First-principles data

In the lab, LiTaO3 (R3c) shows a refractive index of 2.176 (single crystal, n0), an electronic permittivity of 4.527 (single crystal, along c, 300 K, polarized infrared reflectivity) and a size of the birefringence of 0.006 (single crystal, at 589 nm). According to r²SCAN shifted to the HSE06 gap, LiTaO3 (space group Pnma) has a refractive index in the long-wavelength limit of 2.09, a high-frequency dielectric constant of 4.36, an index of refraction n for 589 nm light of 2.13, a long-wavelength Δn of 0.263, a Δn at 589 nm of 0.287 and a V_d of 34.
At the r²SCAN+rVV10 shifted to the HSE06 gap level, K3YPu2Te6 (space group C2/m, No. 12) shows a refractive index in the long-wavelength limit of 2.39, a high-frequency dielectric constant of 5.71, an index of refraction n for 589 nm light of 2.65, a long-wavelength Δn of 0.218, a Δn at 589 nm of 0.433 and a direct absorption edge (α = 1 μm⁻¹) of 2.23 eV.
According to r²SCAN shifted to the HSE06 gap with spin–orbit coupling, CuGaGeTe4 (space group I-4, No. 82) has a refractive index in the long-wavelength limit of 3.47, a high-frequency dielectric constant of 12.0, an index of refraction n for 589 nm light of 3.82, a long-wavelength Δn of 0.048, a Δn at 589 nm of 0.152 and a direct absorption edge (α = 1 μm⁻¹) of 1.13 eV.
According to r²SCAN+rVV10 shifted to the HSE06 gap, C13H14Cl2N2O2RuS (space group P-1, No. 2) has a refractive index in the long-wavelength limit of 1.89, a high-frequency dielectric constant of 3.56, an index of refraction n for 589 nm light of 1.95, a long-wavelength Δn of 0.127, a Δn at 589 nm of 0.152 and a V_d of 17.
As measured, LaAlO3 (phase not stated) has a refractive index of 4.98 (at 299792 nm, at 1 THz) and an electronic permittivity of 4. At the r²SCAN shifted to the HSE06 gap level, LaAlO3 (space group P-1) shows a refractive index in the long-wavelength limit of 1.84, a high-frequency dielectric constant of 3.37, an index of refraction n for 589 nm light of 1.86, a long-wavelength Δn of 0.032, a Δn at 589 nm of 0.032 and a V_d of 48.
At the r²SCAN+rVV10 shifted to the HSE06 gap level, C4H8Br4O2Sn (space group Pbcn) shows a refractive index in the long-wavelength limit of 1.82, a high-frequency dielectric constant of 3.31, an index of refraction n for 589 nm light of 1.87, a long-wavelength Δn of 0.074, a Δn at 589 nm of 0.085 and a V_d of 20.
At the r²SCAN shifted to the HSE06 gap level, La2O2(O2) (space group Immm, No. 71) shows a refractive index in the long-wavelength limit of 1.91, a high-frequency dielectric constant of 3.66, an index of refraction n for 589 nm light of 1.94, a long-wavelength Δn of 0.036, a Δn at 589 nm of 0.039 and a V_d of 41.
At the r²SCAN shifted to the HSE06 gap level, Li2CePN (space group I4/mcm, No. 140) shows a refractive index in the long-wavelength limit of 3.27, a high-frequency dielectric constant of 10.7, an index of refraction n for 589 nm light of 3.66, a long-wavelength Δn of 0.018, a Δn at 589 nm of 0.701 and a direct absorption edge (α = 1 μm⁻¹) of 1.08 eV.